| Compound | Theory | Remark | Result |
|---|---|---|---|
| I-42d CuAlS2(101) on P42/mnm SnO2(100) | r2SCAN+rVV10 | - | work of separation 1.35 J/m²; shortest distance across 1.74 Å; interface dipole -0.584 eV |
| Cu3Au(111)/Si-terminated La2SiO5(010) (X1 oxyorthosilicate type) interface | r2SCAN+rVV10 | this method failed a lab check: a work of adhesion's change between two substrates | work of separation 0.840 J/m²; work of adhesion (at most twice the metal's surface energy) 0.840 J/m²; contact angle 119 degrees |